Computed values

tetragonal Nb5Te4 (I4/m, no. 87), Se_Te defect, 1 in 12 by SevenNet-l3i5 (machine-learned potential) → energy of substitution -0.65 eV
ceria (cerium dioxide) (Fm-3m, no. 225), Pr_Ce defect, 1 in 16 by PBEsol → net spin magnetic moment per cell 1 Bohr magnetons, largest on-site spin moment 1.055 Bohr magnetons
trigonal Zr2TiNb3N6 (P3m1, no. 156), neutral Ti_Nb defect (site 2 of 3), 48-atom cell, from the pure elements by PET-OMAD-S (machine-learned potential) → formation energy -0.96 eV
orthorhombic TaNi2Si2 (Fmmm, no. 69) by HSE06 → calculated band gap 0.00 eV
rhombohedral Ti2Hf3C3N2 (R3m, no. 160), neutral H_i defect, 40-atom cell, from the pure elements by BEEF-vdW (remark: doubtful: it includes the strain energy of another functional's geometry) → formation energy 1.54 eV
ZrSnS4 (Imma) by r2SCAN → electron effective mass m* 0.27 mₑ
monoclinic Ca4FeNi2C5 (C2/m, no. 12) by HSE06 (remark: not the ground state; doubtful: the cell isn't fully relaxed) → volume 16.2 Å3/atom
PdNi2 (P-3m1), (10-10) surface, 6.7 Å film by PBEsol → surface energy 2.08 J/m^2